Task: estimate the r2SCAN+U result for Cs2FeIF6 (P4/m).
Answer: ρ 4.33 g cm⁻³ and E_compound − E_competing phases 151 meV per atom

Q: What does DFT-PBE give for NaH₂F₃ (Cmcm)?
A: The ρ is 1.87 g cm⁻³, the E_compound − E_competing phases is 20 meV per atom and the atomisation energy per atom is 3.54 eV per atom.

Task: estimate the DFT (r2SCAN) result for SnYNaS₄ (P4₁22).
Answer: ρ 3.39 g cm⁻³, E_compound − E_competing phases 60 meV per atom and atomisation energy per atom 4.27 eV per atom

Measurements on NdTlTe2 (R-3m) find a density of 6.9 g/cm³ (α-NaFeO2 type, X-ray density).
Q: What does DFT-PBE give for NdTlTe₂ (R3̄m)?
A: The ρ is 6.76 g cm⁻³ and the E_compound − E_competing phases is -46 meV per atom.

Task: estimate the r2SCAN+rVV10 result for Ba3HgCd5P6 (P31m).
Answer: ρ 5.94 g cm⁻³, E_compound − E_competing phases 19 meV per atom and atomisation energy per atom 3.07 eV per atom

Task: estimate the DFT-PBE result for 1T-tantalum carbosulfide (P3̄m1).
Answer: ρ 8.12 g cm⁻³, E_compound − E_competing phases -60 meV per atom, atomisation energy per atom 7.00 eV per atom and density of states at the Fermi level 0.27 per eV per atom

Task: estimate the DFT (r2SCAN) result for ZnAgF₅ (P1̄).
Answer: ρ 4.65 g cm⁻³, E_compound − E_competing phases 9 meV per atom and atomisation energy per atom 3.02 eV per atom

Q: What does DFT (r2SCAN) give for PdSr₂Ge₂O₇ (Cmcm)?
A: The ρ is 4.71 g cm⁻³, the E_compound − E_competing phases is 56 meV per atom and the atomisation energy per atom is 5.09 eV per atom.

Q: What does DFT (r2SCAN) give for TiAlNaO₄ (Pm) (treated as non-magnetic)?
A: The ρ is 3.89 g cm⁻³ and the atomisation energy per atom is 5.95 eV per atom.

Task: estimate the DFT (r2SCAN) result for Au₄SmK (F4̄3m).
Answer: ρ 12.42 g cm⁻³, E_compound − E_competing phases 241 meV per atom and density of states at the Fermi level 0.76 per eV per atom

Task: estimate the DFT (r2SCAN) result for Y₃C₂Cl (P3̄m1).
Answer: ρ 4.79 g cm⁻³ and atomisation energy per atom 5.91 eV per atom

Task: estimate the DFT (r2SCAN) result for SnMgGd (I4/mmm).
Answer: ρ 6.38 g cm⁻³, E_compound − E_competing phases -59 meV per atom, atomisation energy per atom 3.65 eV per atom and density of states at the Fermi level 0.33 per eV per atom

Task: estimate the DFT (r2SCAN) result for Ba2LaNbO6 (C2/m).
Answer: ρ 6.18 g cm⁻³, E_compound − E_competing phases -17 meV per atom and atomisation energy per atom 6.43 eV per atom

Q: What does DFT (r2SCAN) give for ScPt2Al (Fm-3m)?
A: The ρ is 11.98 g cm⁻³, the E_compound − E_competing phases is 80 meV per atom, the atomisation energy per atom is 5.93 eV per atom and the density of states at the Fermi level is 0.42 per eV per atom.

Task: estimate the DFT (r2SCAN) result for Sr₂As (I4/mmm).
Answer: ρ 4.21 g cm⁻³, E_compound − E_competing phases 88 meV per atom, atomisation energy per atom 3.20 eV per atom and density of states at the Fermi level 0.24 per eV per atom

Task: estimate the vdW-DF-cx result for TaAg₃Se₄ (I4̄2m).
Answer: ρ 7.22 g cm⁻³